Computed values

At the DFT-r2SCAN level, an In atom (bonded to 6 O; 3.91 Å from the defect) at interstitial H (charge -1; as H on metal; nearest metals In at 1.8 Å, Zn at 2.1 Å, In at 2.8 Å, Ga at 3.1 Å and Zn at 3.3 Å) in a-InGaZnO₄ cooled at a rate of 270 × 10¹² K/s (remark: not checked against measurements; a learned potential made the glass; usually not the lowest form at this charge; includes a lasting rearrangement of the glass; without the cell's charged background, about 0.2 eV higher per unit of positive charge; with the core hole its sign may differ) shows an initial-state In 1s core-level shift (CLS) from the mean In binding energy in the defect-free film of -0.54 eV and a change in the atom's initial-state In 1s binding energy on introducing the defect of 0.03 eV.